Computed values

Compound & Symmetry & Case & Method & Remark & Result \\
\hline
AlMe3 adsorbed on GaN(10-10), with one F on each top Ga and one H on each top N & - & coverage 1.01 per nm², reacted: split into AlC2H6F (with F from the surface, on F) and CH3 (on Ga), 1 Al-C bond opened & HSE06-D3//r²SCAN+rVV10 & not checked against measurements; counts from the monomer, though the vapour can be largely dimers; other products may be lower & reactive adsorption energy relative to the gas-phase molecule (negative = exothermic) -2.72 eV \\
dissociation of FeI(CO)4 into Fe(CO)4 and I in the gas phase & - & - & B2GP-PLYP-D3(BJ)//ωB97X-D3(BJ) & not checked against measurements; a ground state's spin is unsure; spin-contaminated & bond dissociation energy at 0 K 2.36 eV \\
amorphous InGaZnO4 surface at a coverage of 6.9 OH per nm² & - & Mo atom (in HMoO3; bonded to 3 O, and to O of the surface) of the adsorbed product of the step O-MoO2Cl* + H2O → O-MoO2(OH)* + HCl (earlier: MoO2Cl2 binds at O-H and loses Cl as HCl), adsorption density 0.86 nm⁻² & PBEsol ΔSCF on r²SCAN+rVV10 geometries & its lab check passed, but had no case like this; one small patch, and a learned potential made the glass; the surface is metastable, as it has a lower form; its calibration, in a metal, may not carry over; the product may have lower forms; less sure, as electrons probably drifted into a level that the hole pulls down; functionals disagree widely; less sure for a transition metal in a compound & Mo 3d5/2 binding energy (referenced to the vacuum level of the adsorbate-free surface, calibrated to one measured line) 236.81 eV \\
the third transition state in the aqueous cleavage of the Si-N bond of Si(NH2)3-NH2 (a cluster model of silicon nitride) by HO2⁻ (keeping its O-O bond) & - & 3 further explicit waters, etchant at 1 mol/L, associative path; at this point: Si-N breaks & B3LYP-D4/C-PCM & - & Si-N bond distance (bond to the leaving group) 2.596 Å; imaginary frequency (absolute value) 109 cm-1 \\
aqueous SiF3-OSi(OH)2F + OH⁻ reaction (Si–O cleavage, SiO2 cluster model) & - & microsolvated by 3 extra waters, 1 mol/L etchant, associative route & ωB97M-V/C-PCM//B3LYP-D4 & this method missed its lab check; the vibrations don't confirm a saddle & free energy of the Si–O bond-forming transition state TS1 relative to the isolated reactants at 25 °C -34.6 kJ/mol \\
I-loss channel forming WO⁻ in DEA to gaseous WOI & - & - & r²SCAN-D4//ωB97X-D3(BJ) & not checked against measurements; includes a large, rough spin-orbit shift & thermochemical threshold at 0 K 2.41 eV \\
NbN (niobium nitride) & P-6m2, hexagonal & Nb vacancy hopping, self-diffusion, element-rich limits from the pure elements or the onset of spontaneous vacancy formation, other compounds neglected & RPBE on r²SCAN geometries & the same calculation in r2SCAN missed its lab check; diffusion in real samples may be far faster & diffusion activation energy at the equilibrium vacancy concentration under Nb-rich conditions 6.05 eV; diffusion activation energy at the equilibrium vacancy concentration under N-rich conditions 4.14 eV \\
amorphous AlOF & - & reaction Al* + F* + Hacac(g) → Al(acac)* + HF(g) at a top Al atom (originally bonded to 4 F and 2 O), restructured surface, 1.39 nm² supercell & ωB97M-V//r²SCAN+rVV10 & not checked against measurements; one site of one small amorphous model & reaction energy of the ligand's uptake -1.10 eV \\